Crystal & Space group & System & Method & Remark & Shortest O-Ta interatomic distance [Å] & Shortest O-Ti interatomic distance [Å] & Shortest O-N interatomic distance [Å] & O offset from the closest perfect-lattice N position (a vacancy) [Å] \\
\hline
TiTaN₂ & I4₁/amd, No. 141 & bound O–vacancy pair, with the vacancy on the N site,, O environment Ta_3Ti_3N_2 & DFT (r2SCAN) & the real crystal is probably full of vacancies, unlike this ideal one & 2.29 & 2.32 & 2.96 & 0.05 \\